Calculated properties

[PET-OMat-S+D3(BJ) (machine-learned potential)] Sn3Se2S4 [P-1] (remark: without LO-TO splitting): highest optical phonon frequency at Γ = 317 1/cm
[DFT (PBEsol)] orthorhombic Al2BiLaO6 [Imm2, orthorhombic]: Voigt–Reuss–Hill shear modulus = 108.5 GPa, VRH Young's modulus = 271.8 GPa, Voigt-Reuss-Hill Poisson ratio ν_VRH = 0.252
[BEEF-vdW] monoclinic Mo2WTa2S10 [Cm, monoclinic], 2D sheet, 2-layer: theoretical VBM–CBM gap = 0.00 eV
[BLYP] monoclinic In3Ni7(100) surface [C2/m, monoclinic], 6.5 Å thick layer: E_vac − EF = 3.74 eV
[hybrid DFT (HSE06)] hexagonal AlCdLa3S7 [P6_3, hexagonal]: lattice constant a = 10.23 angstrom, c lattice constant = 6.194 angstrom
[BEEF-vdW] tetragonal Al4Ir5Hf(110) surface [P4/mmm, tetragonal], 6.3 Å thick layer: E_vac − EF = 4.96 eV
[MACE-MPA-0 (machine-learned potential)] orthorhombic Ni4Pd3Cu3La2 [Cmmm, orthorhombic]: Voigt–Reuss–Hill shear modulus = 48.92 GPa, VRH Young's modulus = 129.1 GPa, largest normal-mode wavenumber at the simulation cell's Brillouin-zone center = 276.2 1/cm, mixing energy relative to LaPd3Ni2 and LaCu3Ni2 in the P6/mmm structure = -29.80 meV atom⁻¹, Voigt-Reuss-Hill Poisson ratio ν_VRH = 0.319, polycrystalline longitudinal sound velocity = 4.605 km/s
[rVV10] trigonal AlGa7Te3Se5 [P3m1, trigonal], Cl on the Se site (ClSe) (site 2 of 5), 1/15 substitution: theoretical ε(lowest unoccupied) − ε(highest occupied) = 0.000 eV
[PET-MAD-S 1.6 (machine-learned potential)] orthorhombic PbO2 [Pnma, orthorhombic], Re on the Pb site (RePb), 1/8 substitution: energy of substitution = -4.08 eV
[DFT-LDA] hexagonal ReUB3 [P6_3/mmc, hexagonal]: DOS near EF (about ±0.4 eV) = 0.715 states/eV per atom
[r2SCAN+D3(BJ)-ATM] orthorhombic Ti2WO6 [C222, orthorhombic], Sc on the W site (ScW), 1/4 substitution (remark: doubtful: it includes the strain energy of another functional's geometry): energy of substitution = -6.44 eV
[hybrid DFT (HSE06)] monoclinic CuScBaSe3(010) surface [P2_1/m, monoclinic], 4.0 Å thick layer: ionization potential = 5.74 eV